With r2SCAN+D3(BJ), we obtain for ordered Hf0.75Ti0.25Br2.5I0.5 (No. 8) (remark: doubtful) an energy of mixing from Ti2Br5I and Hf2Br5I in the Amm2 structure of -36.06 meV/atom.

With SevenNet-0 (machine-learned potential), we obtain for HfTi3Br10I2 (Cm) (remark: doubtful: it includes the strain energy of another functional's geometry) an energy of mixing from Ti2Br5I and Hf2Br5I in the Amm2 structure of -18.94 meV/atom.